Simulation summary

With hybrid DFT (HSE06), we obtain for Cu at an interstitial site (Cu_i) in diamond (C) (remark: a lower state may be missing; this method missed its lab check) a most positive stable charge state of 1 e and a minimum stable charge state of -2 e.

With r2SCAN with HSE06 band edges, we obtain for a Na-on-Ti substitution (Na_Ti) in macedonite (O3PbTi) (remark: a further charge may be stable) a most positive stable charge state of -1 e and a minimum stable charge state of -3 e.